Relaxed structures from a DFT study of these cases:
- W on Ga's site with added F near the interface of amorphous HfO2 on amorphous InGaZnO4
- W on Ga's site near the interface of amorphous HfO2 on amorphous InGaZnO4

They can include metastable forms and reference structures, such as a clean host or a free molecule. Learned potentials proposed many of the starting structures, and made any amorphous part.

A periodic cell (FGa19Hf40In20O160WZn20, charge +1, net moment 1 μB), relaxed in r2SCAN:
261
Lattice="11 0 0 0 11 0 0 0 26.3517" pbc="T T T"
O 7.88 1.033 0.046
O 6.044 8.393 0.096
In 1.723 9.321 0.212
O 4.363 5.699 0.439
O 5.188 0.082 0.473
Ga 0.85 4.341 0.718
O 3.423 8.264 0.676
In 9.531 2.147 0.88
O 10.364 5.596 0.856
Zn 5.228 2.023 0.996
O 0.208 7.957 1.123
O 7.609 9.764 1.533
Zn 6.955 7.479 1.578
O 7.162 5.414 1.681
In 4.843 9.552 1.817
In 9.684 9.56 1.838
O 0.747 10.28 1.843
In 1.88 1.035 1.892
O 0.748 2.831 1.973
O 1.815 5.353 2.01
Zn 7.253 0.584 2.054
O 3.653 2.148 2.194
Ga 8.984 5.501 2.187
In 3.619 6.585 2.19
O 8.764 7.441 2.285
O 6.619 2.408 2.352
Ga 0.639 6.777 2.485
O 9.257 0.84 2.615
O 9.223 3.658 2.604
O 5.335 7.726 2.787
O 3.208 10.432 2.83
Zn 2.938 3.77 2.885
Zn 6.184 4.197 2.894
O 1.992 7.802 3.156
O 5.838 10.844 3.398
O 4.503 4.868 3.473
O 10.433 5.926 3.63
Ga 1.629 9.6 3.55
Zn 4.233 0.936 3.693
Zn 8.157 2.442 3.803
In 0.092 3.849 3.759
O 10.304 9.269 3.91
O 1.23 0.587 4.071
In 10.188 0.357 4.537
In 9.076 7.588 4.486
O 1.976 3.929 4.589
O 7.62 5.965 4.551
In 5.751 7.112 4.74
Ga 6.821 10.34 4.833
O 6.8 3.244 5.01
O 3.65 6.729 5.025
O 7.243 8.608 5.013
O 10.177 2.591 5.126
O 8.162 0.644 5.178
O 3.751 1.726 5.389
O 2.033 9.388 5.439
In 3.64 4.689 5.564
Ga 7.252 4.774 5.907
In 2.018 0.611 6.042
Zn 5.468 2.144 5.999
Ga 2.97 7.965 6.138
O 5.982 0.081 6.333
O 5.603 5.502 6.378
O 9.917 7.513 6.437
O 10.944 10.748 6.459
O 4.718 8.466 6.726
Zn 0.369 8.807 6.651
Ga 10.674 3.009 6.845
Ga 7.795 1 7.003
O 0.138 4.728 7.255
O 8.349 4.899 7.395
Ga 4.847 10.152 7.427
Ga 9.828 6.035 7.473
O 1.813 7.415 7.452
O 1.04 1.907 7.561
O 6.532 2.269 7.648
O 3.207 4.236 7.627
O 9.242 2.166 7.726
Zn 5.543 6.96 7.693
O 3.116 10.742 7.689
O 8.448 10.629 8.043
Zn 1.746 5.574 8.065
In 10.427 0.391 8.399
Zn 2.248 2.652 8.816
O 7.081 7.329 8.771
O 0.639 9.557 8.813
In 7.883 3.43 8.918
O 5.621 10.437 9.078
Ga 4.345 4.442 9.192
O 4.468 6.31 9.154
O 10.359 6.503 9.234
In 7.584 9.23 9.233
Ga 2.4 9.91 9.181
Zn 5.638 1.401 9.26
O 4.098 2.582 9.54
Ga 10.952 8.192 9.885
O 3.706 8.733 9.883
O 6.169 4.421 9.957
O 2.33 5.242 10.02
O 7.214 1.886 10.288
O 10.265 0.835 10.38
Ga 3.128 6.937 10.438
O 9.323 8.839 10.427
O 9.065 3.854 10.614
In 6.333 6.499 10.57
O 2.917 10.975 10.594
Ga 9.702 5.577 10.715
O 1.576 2.551 10.75
O 1.449 7.83 10.933
O 6.274 8.95 11.072
W 4.699 9.901 11.108
O 5.194 0.609 11.432
In 8.439 0.59 11.356
Zn 0.814 0.678 11.518
In 3.507 1.923 11.541
O 8.24 6.353 11.518
Ga 1.697 4.259 11.571
Zn 6.771 3.265 11.707
O 4.535 6.707 11.733
O 0.058 5.125 11.871
O 3.53 3.978 12.064
In 8.782 8.276 12.456
In 9.754 3.206 12.569
O 4.085 9.408 12.721
O 1.019 10.112 12.707
Ga 1.231 8.294 12.836
O 8.944 10.273 12.796
O 7.91 2.038 12.912
Ga 4.447 5.299 12.896
O 10.906 1.617 13.116
O 6.167 4.507 13.082
O 10.58 7.496 13.26
O 2.827 1.236 13.368
O 2.168 6.744 13.426
F 6.423 10.611 13.458
O 1.286 3.935 13.58
O 7.194 7.619 13.563
Zn 7.697 5.776 13.679
Zn 5.786 8.756 13.933
Zn 10.45 10.736 13.86
O 9.423 4.687 13.962
Hf 0.355 5.741 14.112
Zn 2.822 10.419 14.092
Hf 1.46 2.178 14.514
Hf 7.22 1.031 14.742
O 4.33 5.616 14.715
O 1.849 8.814 14.844
O 5.534 2.31 15.162
Hf 3.086 7.248 15.344
O 8.774 10.969 15.37
O 0.543 0.306 15.455
Hf 5.654 4.287 15.454
O 4.789 8.388 15.487
O 7.35 5.228 15.599
O 8.35 2.486 15.717
O 1.716 5.744 15.81
O 2.831 2.71 15.931
O 0.029 2.821 15.894
O 10.273 6.049 15.854
O 3.117 10.868 16.031
O 5.954 10.926 15.976
Hf 9.192 4.338 16.168
Hf 9.867 1.194 16.504
Hf 4.424 1.262 16.613
Hf 1.263 9.776 16.739
O 7.536 7.875 16.93
O 10.793 8.273 17.139
Hf 6 9.177 17.095
O 2.418 7.891 17.212
O 5.392 4.414 17.378
Hf 0.614 6.444 17.431
Hf 1.724 3.364 17.56
O 10.866 4.372 17.654
O 10.322 10.63 17.758
O 8.3 4.676 17.933
O 5.827 1.583 18.093
O 5.136 7.551 18.065
Hf 9.012 8.718 18.141
Hf 6.755 6.157 18.185
O 9.258 1.967 18.289
O 3.424 2.312 18.339
O 7.538 10.125 18.35
O 2.118 10.307 18.411
O 2.097 5.171 18.57
O 4.876 10.112 18.591
O 0.944 1.989 18.72
Hf 3.492 8.563 19.064
Hf 5.206 3.295 19.196
Hf 9.784 3.752 19.279
O 10.573 6.215 19.307
O 8.121 7.215 19.277
Hf 9.811 0.436 19.645
Hf 6.271 0.333 19.748
O 5.813 5.354 19.746
O 1.642 7.811 19.741
Hf 2.55 0.863 19.75
O 9.988 9.15 19.914
O 6.815 2.563 20.225
O 4.543 1.319 20.437
Hf 1.353 5.805 20.378
O 8.597 4.763 20.5
O 8.134 0.105 20.732
O 0.56 0.23 20.682
O 0.359 4.088 20.718
O 4.235 7.658 20.714
O 2.956 9.967 20.666
O 9.7 2.202 20.759
O 4.13 3.877 20.81
Hf 9.245 6.63 20.943
Hf 0.779 9.159 21.084
O 2.257 2.07 21.411
O 5.988 9.981 21.475
Hf 4.648 5.764 21.6
Hf 7.525 3.604 21.793
O 0.124 7.058 21.765
Hf 0.366 2.299 21.896
O 7.945 7.837 21.878
O 2.518 5.95 21.99
Hf 4.115 2.375 22.342
O 6.484 5.252 22.301
Hf 4.173 9.254 22.288
Hf 7.901 9.798 22.34
O 10.095 9.588 22.544
O 2.074 8.701 22.634
O 8.912 5.581 22.846
O 4.003 0.255 22.862
O 6.155 2.459 22.909
O 5.082 7.418 23.124
O 4.137 4.322 23.222
O 8.731 2.891 23.265
O 0.592 0.849 23.457
O 0.412 3.442 23.541
Hf 1.514 6.97 23.46
Hf 7.231 6.752 23.58
O 8.508 0.145 23.956
O 7.263 8.798 24.089
O 3.26 2.156 24.323
Hf 9.676 4.427 24.372
Hf 10.38 10.442 24.363
O 3.948 9.287 24.533
O 6.112 0.316 24.569
Hf 7.321 1.984 24.573
O 0.067 6.036 24.591
O 2.926 6.345 24.715
Hf 4.118 0.264 24.881
O 5.883 5.851 24.898
O 0.588 8.641 24.882
Hf 1.193 2.072 25.01
Hf 3.977 4.342 25.184
O 8.48 6.368 25.244
Hf 4.557 7.417 25.318
O 8.218 3.605 25.618
O 5.552 3.074 25.746
Hf 7.245 10.019 25.781
O 10.79 0.798 25.923
O 10.725 3.332 25.924
Hf 10.142 7.291 25.862
O 9.284 9.27 25.898
O 2.236 3.702 26.021
O 2.372 0.398 26.116
Zn 6.798 4.791 26.247

A periodic cell (FGa19Hf40In20O160WZn20, charge +2), relaxed in r2SCAN:
261
Lattice="11 0 0 0 11 0 0 0 26.3517" pbc="T T T"
O 7.875 1.038 0.059
O 6.037 8.407 0.105
In 1.714 9.335 0.214
O 4.365 5.704 0.45
O 5.187 0.092 0.486
Ga 0.855 4.347 0.723
O 3.414 8.276 0.681
In 9.529 2.152 0.875
O 10.379 5.614 0.878
Zn 5.218 2.029 0.99
O 0.197 7.974 1.133
O 7.614 9.764 1.544
Zn 6.952 7.488 1.575
O 7.165 5.426 1.667
In 4.839 9.557 1.819
In 9.684 9.557 1.844
In 1.884 1.043 1.895
O 0.743 10.292 1.861
O 0.753 2.837 1.984
O 1.816 5.356 2.026
Zn 7.243 0.587 2.051
O 3.654 2.158 2.207
Ga 8.983 5.506 2.189
In 3.604 6.602 2.178
O 8.753 7.438 2.308
O 6.597 2.412 2.37
Ga 0.627 6.779 2.486
O 9.236 0.873 2.638
O 9.221 3.67 2.604
Zn 6.155 4.211 2.825
O 5.325 7.725 2.79
O 3.21 10.441 2.843
Zn 2.935 3.784 2.885
O 1.983 7.803 3.166
O 5.842 10.844 3.409
O 4.512 4.873 3.494
O 10.433 5.929 3.648
Ga 1.633 9.605 3.552
Zn 4.242 0.947 3.696
Zn 8.147 2.45 3.783
In 0.089 3.853 3.76
O 10.285 9.271 3.924
O 1.229 0.587 4.088
In 10.184 0.361 4.538
In 9.062 7.583 4.493
O 1.975 3.921 4.598
O 7.614 5.943 4.566
In 5.741 7.069 4.723
Ga 6.819 10.316 4.838
O 3.646 6.716 5.047
O 7.218 8.579 5.034
O 10.182 2.592 5.13
O 6.839 3.191 5.061
O 8.171 0.594 5.21
O 3.755 1.73 5.404
O 2.027 9.384 5.447
In 3.63 4.675 5.572
Ga 7.25 4.748 5.915
In 2.018 0.605 6.047
Zn 5.482 2.116 6.002
Ga 2.96 7.959 6.144
O 5.978 0.063 6.34
O 5.592 5.46 6.387
O 9.901 7.508 6.449
O 10.934 10.74 6.466
Zn 0.359 8.8 6.636
O 4.699 8.454 6.749
Ga 10.675 3 6.846
Ga 7.79 0.983 7.012
O 0.131 4.716 7.275
O 8.346 4.887 7.406
Ga 4.836 10.144 7.429
Ga 9.822 6.025 7.476
O 1.798 7.406 7.454
O 1.042 1.9 7.564
O 3.197 4.226 7.636
O 6.528 2.245 7.671
O 9.242 2.152 7.725
Zn 5.514 6.934 7.684
O 3.108 10.736 7.698
Zn 1.738 5.569 8.078
O 8.43 10.643 8.104
In 10.428 0.38 8.398
Zn 2.248 2.642 8.821
O 7.055 7.298 8.761
O 0.638 9.555 8.814
In 7.887 3.406 8.916
O 5.626 10.422 9.072
Ga 4.351 4.424 9.188
O 4.459 6.287 9.162
O 10.342 6.504 9.236
In 7.562 9.192 9.201
Ga 2.399 9.89 9.189
Zn 5.641 1.385 9.28
O 4.101 2.574 9.542
O 6.175 4.404 9.945
Ga 10.938 8.194 9.877
O 3.711 8.719 9.887
O 2.305 5.247 10.028
O 7.233 1.857 10.293
O 10.286 0.838 10.369
Ga 3.114 6.93 10.444
O 9.303 8.848 10.394
O 9.029 3.854 10.631
In 6.317 6.484 10.573
O 2.937 10.965 10.588
O 1.581 2.548 10.749
Ga 9.683 5.574 10.712
O 1.436 7.841 10.923
O 6.298 8.963 11.051
W 4.705 9.9 11.105
O 5.195 0.612 11.421
In 8.492 0.648 11.384
Zn 0.822 0.689 11.531
In 3.51 1.927 11.548
O 8.226 6.368 11.495
Ga 1.688 4.257 11.578
Zn 6.803 3.288 11.703
O 4.527 6.709 11.731
O 0.036 5.114 11.864
O 3.524 3.982 12.063
In 8.767 8.28 12.432
In 9.771 3.241 12.602
O 4.105 9.412 12.719
O 1.004 10.117 12.7
Ga 1.22 8.302 12.836
O 8.95 10.273 12.758
O 7.917 2.069 12.919
Ga 4.443 5.301 12.899
O 10.885 1.617 13.103
O 6.17 4.53 13.063
O 10.565 7.5 13.239
O 2.803 1.234 13.356
O 2.157 6.747 13.414
F 6.438 10.633 13.444
O 1.258 3.934 13.574
O 7.187 7.635 13.551
Zn 7.679 5.799 13.709
Zn 10.433 10.738 13.868
O 9.405 4.72 13.97
Zn 5.799 8.785 13.955
Hf 0.348 5.756 14.12
Zn 2.82 10.424 14.098
Hf 1.446 2.175 14.526
Hf 7.206 1.052 14.749
O 4.325 5.623 14.714
O 1.842 8.82 14.832
O 5.515 2.321 15.161
Hf 3.083 7.26 15.342
O 8.782 10.988 15.335
O 0.543 0.321 15.452
Hf 5.642 4.296 15.47
O 4.787 8.398 15.489
O 7.337 5.239 15.613
O 8.326 2.498 15.731
O 1.711 5.758 15.804
O 2.814 2.714 15.931
O 10.997 2.834 15.872
O 10.269 6.06 15.861
O 3.113 10.873 16.029
O 5.955 10.932 15.97
Hf 9.187 4.348 16.179
Hf 9.857 1.206 16.503
Hf 4.42 1.266 16.62
Hf 1.256 9.785 16.744
O 7.535 7.883 16.932
O 10.793 8.28 17.143
Hf 6 9.184 17.103
O 2.417 7.902 17.206
O 5.377 4.421 17.386
Hf 0.615 6.452 17.438
Hf 1.729 3.374 17.572
O 10.869 4.375 17.652
O 10.318 10.639 17.749
O 8.3 4.686 17.941
O 5.826 1.589 18.092
O 5.136 7.559 18.07
Hf 9.011 8.725 18.144
Hf 6.755 6.166 18.193
O 9.258 1.978 18.289
O 3.423 2.317 18.34
O 7.536 10.133 18.349
O 2.113 10.315 18.412
O 2.1 5.18 18.572
O 4.87 10.124 18.589
O 0.942 1.996 18.721
Hf 3.491 8.568 19.068
Hf 5.204 3.299 19.202
Hf 9.789 3.761 19.286
O 10.572 6.213 19.311
O 8.121 7.223 19.281
Hf 9.812 0.444 19.644
O 1.64 7.815 19.737
Hf 6.271 0.341 19.752
Hf 2.55 0.868 19.756
O 5.816 5.357 19.752
O 9.99 9.16 19.913
O 6.814 2.564 20.227
O 4.542 1.327 20.439
Hf 1.355 5.811 20.385
O 8.601 4.769 20.51
O 8.136 0.111 20.732
O 0.559 0.238 20.686
O 0.365 4.092 20.722
O 4.234 7.664 20.716
O 2.955 9.973 20.667
O 9.702 2.208 20.758
O 4.128 3.884 20.815
Hf 9.245 6.637 20.949
Hf 0.779 9.165 21.086
O 2.257 2.074 21.415
O 5.987 9.99 21.476
Hf 4.649 5.771 21.604
Hf 7.52 3.608 21.793
O 0.125 7.065 21.767
Hf 0.365 2.301 21.898
O 7.942 7.845 21.881
O 2.52 5.957 21.997
Hf 4.113 2.382 22.347
O 6.486 5.259 22.307
Hf 4.172 9.26 22.289
Hf 7.899 9.806 22.341
O 10.093 9.595 22.548
O 2.073 8.707 22.636
O 4.002 0.262 22.866
O 6.155 2.462 22.915
O 8.915 5.598 22.856
O 5.08 7.428 23.128
O 4.138 4.328 23.227
O 8.73 2.898 23.262
O 0.594 0.855 23.465
O 0.413 3.445 23.546
Hf 1.516 6.977 23.463
Hf 7.232 6.761 23.583
O 8.506 0.154 23.963
O 7.264 8.805 24.095
O 3.26 2.162 24.33
Hf 9.683 4.428 24.366
Hf 10.379 10.448 24.364
O 3.944 9.294 24.538
O 6.11 0.32 24.578
Hf 7.322 1.986 24.572
O 0.069 6.041 24.597
O 2.926 6.352 24.724
Hf 4.118 0.27 24.883
O 5.879 5.863 24.901
O 0.587 8.649 24.887
Hf 1.195 2.081 25.015
Hf 3.98 4.35 25.188
O 8.478 6.373 25.259
Hf 4.554 7.427 25.316
O 8.23 3.6 25.621
O 5.557 3.084 25.751
Hf 7.248 10.024 25.785
O 10.79 0.807 25.931
O 10.73 3.345 25.933
Hf 10.143 7.296 25.863
O 9.284 9.276 25.904
O 2.244 3.705 26.034
O 2.373 0.404 26.128
Zn 6.818 4.803 26.225

A periodic cell (FGa19Hf40In20O160WZn20, charge +2), relaxed in r2SCAN:
261
Lattice="11 0 0 0 11 0 0 0 26.3517" pbc="T T T"
O 7.869 1.066 0.075
O 6.032 8.427 0.13
In 1.717 9.341 0.223
O 4.369 5.717 0.448
O 5.188 0.105 0.479
Ga 0.862 4.359 0.712
O 3.418 8.285 0.681
In 9.543 2.165 0.874
O 10.382 5.621 0.869
Zn 5.226 2.039 0.988
O 0.201 7.976 1.139
Zn 6.948 7.504 1.594
O 7.628 9.786 1.554
O 7.172 5.446 1.657
In 4.84 9.573 1.821
In 1.885 1.058 1.881
In 9.689 9.548 1.857
O 0.741 10.304 1.865
O 0.747 2.851 1.974
O 1.821 5.371 2.019
Zn 7.257 0.612 2.065
O 3.651 2.176 2.198
Ga 8.992 5.523 2.183
In 3.613 6.615 2.18
O 8.748 7.447 2.33
O 6.578 2.428 2.399
Ga 0.639 6.793 2.5
O 9.217 3.69 2.598
O 9.234 0.91 2.659
Zn 6.153 4.239 2.8
O 5.323 7.741 2.811
O 3.211 10.469 2.838
Zn 2.932 3.8 2.878
O 1.99 7.824 3.175
O 5.842 10.86 3.404
O 4.515 4.874 3.493
O 10.438 5.939 3.649
Ga 1.639 9.632 3.554
Zn 4.248 0.979 3.693
Zn 8.146 2.487 3.796
In 0.082 3.857 3.756
O 10.278 9.282 3.935
O 1.224 0.619 4.087
In 10.184 0.374 4.548
In 9.057 7.584 4.513
O 1.968 3.931 4.593
O 7.593 5.946 4.602
In 5.734 7.073 4.749
Ga 6.815 10.318 4.83
O 3.637 6.698 5.034
O 7.211 8.584 5.043
O 10.164 2.63 5.147
O 6.866 3.182 5.121
O 8.175 0.575 5.229
O 3.759 1.77 5.41
O 2.051 9.426 5.436
In 3.63 4.658 5.57
In 2.018 0.638 6.046
Zn 5.497 2.105 6.021
Ga 7.247 4.755 5.965
Ga 2.938 7.963 6.095
O 5.949 0.055 6.323
O 5.567 5.443 6.432
O 9.877 7.524 6.473
O 10.954 10.749 6.478
O 4.683 8.418 6.737
Zn 0.341 8.807 6.688
Ga 10.643 3.063 6.865
Ga 7.803 0.976 7.019
O 0.111 4.765 7.356
O 8.358 4.878 7.439
O 1.795 7.457 7.434
Ga 4.815 10.114 7.396
O 1.026 1.942 7.541
Ga 9.788 6.071 7.546
O 6.537 2.199 7.71
O 9.235 2.152 7.726
O 3.182 4.284 7.655
Zn 5.442 6.915 7.737
O 3.1 10.738 7.722
Zn 1.727 5.64 8.103
O 8.444 10.647 8.131
In 10.437 0.43 8.395
O 7.048 7.265 8.744
Zn 2.202 2.724 8.807
O 0.542 9.539 8.839
In 7.9 3.372 8.99
O 5.656 10.307 9.024
Ga 4.43 4.374 9.118
In 7.587 9.146 9.164
Ga 2.304 9.906 9.168
Zn 5.655 1.351 9.278
O 4.453 6.265 9.291
O 10.274 6.67 9.294
O 4.073 2.541 9.496
O 6.194 4.393 9.803
O 3.644 8.705 9.834
O 2.184 5.369 10.056
Ga 10.871 8.313 10.072
O 10.283 0.852 10.382
O 7.205 1.834 10.393
O 9.258 3.856 10.475
In 6.363 6.375 10.547
Ga 3.069 6.934 10.53
O 9.201 8.988 10.571
O 1.529 2.629 10.692
Ga 9.705 5.606 10.713
O 2.587 10.907 10.676
O 1.426 7.918 11.039
O 6.274 8.872 11.049
W 4.71 9.784 10.991
O 5.038 0.519 11.121
In 8.529 0.536 11.371
Zn 0.81 0.442 11.539
In 3.384 1.844 11.482
Ga 1.696 4.289 11.548
O 8.23 6.357 11.519
O 3.548 3.932 11.946
O 0.045 5.151 11.887
O 4.577 6.725 11.871
Zn 6.709 2.864 12.029
In 9.996 3.177 12.434
O 0.19 9.845 12.521
In 8.708 8.362 12.607
O 4.182 9.407 12.671
O 8.29 2.064 12.903
Ga 4.487 5.142 12.866
Ga 1.063 8.288 12.961
O 8.187 10.362 12.989
O 0.012 1.491 13.081
O 6.191 4.405 13.053
F 5.951 1.23 13.158
O 2.837 1.028 13.319
O 10.437 7.379 13.333
O 2.047 6.687 13.433
O 1.293 3.841 13.494
Zn 5.436 7.986 13.506
Zn 7.792 5.635 13.587
O 7.185 7.472 13.641
O 9.46 4.563 13.947
Zn 10.253 10.764 13.913
Hf 0.29 5.636 14.113
Zn 3.255 10.339 14.248
Hf 1.53 2.068 14.48
Hf 7.364 1.03 14.662
O 4.301 5.581 14.651
O 1.884 8.88 14.675
O 4.678 8.296 15.233
O 5.718 2.371 15.345
Hf 2.97 7.146 15.275
O 8.984 10.953 15.358
O 0.705 0.322 15.486
Hf 5.656 4.316 15.511
O 7.371 5.198 15.549
O 8.454 2.414 15.725
O 1.684 5.624 15.818
O 6.095 10.872 15.793
O 2.935 2.64 15.861
O 0.155 2.825 15.86
O 10.24 6.026 15.855
O 3.367 10.73 16.115
Hf 9.171 4.311 16.175
Hf 10.023 1.216 16.547
Hf 4.543 1.283 16.626
Hf 5.796 9.089 16.79
Hf 1.272 9.762 16.752
O 7.473 8.104 16.933
O 2.355 7.886 17.106
O 10.773 8.28 17.12
O 5.404 4.454 17.423
Hf 0.572 6.426 17.428
Hf 1.77 3.392 17.466
O 10.865 4.351 17.627
O 10.479 10.645 17.793
O 8.277 4.722 17.922
O 5.03 7.462 17.889
O 5.878 1.544 18.107
Hf 9.024 8.813 18.139
Hf 6.713 6.189 18.235
O 9.335 2.029 18.277
O 3.487 2.342 18.289
O 2.215 10.295 18.374
O 2.09 5.188 18.538
O 5.084 9.994 18.524
O 1.04 1.996 18.613
O 7.954 10.461 18.569
Hf 3.516 8.554 19.041
Hf 5.222 3.28 19.205
O 8.106 7.274 19.229
Hf 9.801 3.829 19.292
O 10.574 6.171 19.293
Hf 9.66 0.47 19.633
Hf 2.549 0.892 19.704
O 1.656 7.818 19.696
Hf 6.314 0.305 19.784
O 5.821 5.39 19.777
O 9.984 9.015 19.957
O 6.842 2.581 20.212
O 4.557 1.324 20.401
Hf 1.372 5.807 20.366
O 8.594 4.837 20.503
O 0.505 0.231 20.614
O 2.989 9.982 20.625
O 9.678 2.256 20.743
O 0.401 4.076 20.701
O 4.256 7.66 20.671
O 4.146 3.878 20.808
O 8.113 0.212 20.938
Hf 9.254 6.722 20.914
Hf 0.774 9.178 21.049
O 2.258 2.047 21.391
O 5.984 9.959 21.46
Hf 4.659 5.772 21.62
O 0.148 7.055 21.743
Hf 7.557 3.61 21.779
Hf 0.361 2.278 21.871
O 7.918 7.854 21.884
O 2.537 5.967 21.979
Hf 4.123 2.375 22.334
O 6.494 5.24 22.32
Hf 4.17 9.265 22.266
Hf 7.891 9.809 22.402
O 2.071 8.722 22.604
O 10.078 9.582 22.567
O 8.935 5.616 22.845
O 4.021 0.262 22.851
O 6.165 2.468 22.9
O 5.073 7.422 23.103
O 4.136 4.324 23.223
O 8.742 2.892 23.263
O 0.595 0.846 23.449
Hf 1.526 6.99 23.445
O 0.42 3.434 23.518
Hf 7.247 6.749 23.573
O 8.512 0.138 24.023
O 7.243 8.789 24.13
O 3.261 2.154 24.314
Hf 9.695 4.436 24.347
Hf 10.397 10.443 24.372
O 3.947 9.296 24.522
O 6.118 0.324 24.572
Hf 7.322 1.999 24.57
O 0.088 6.046 24.585
O 2.938 6.367 24.712
Hf 4.123 0.27 24.875
O 5.883 5.878 24.898
O 0.604 8.652 24.887
Hf 1.2 2.089 24.992
Hf 3.988 4.364 25.186
O 8.493 6.372 25.253
Hf 4.566 7.444 25.311
O 8.237 3.616 25.607
O 5.563 3.094 25.745
Hf 7.261 10.039 25.8
O 10.801 0.82 25.927
O 10.741 3.358 25.916
Hf 10.158 7.295 25.857
O 9.296 9.27 25.917
O 2.252 3.71 26.024
O 2.379 0.403 26.121
Zn 6.837 4.823 26.213
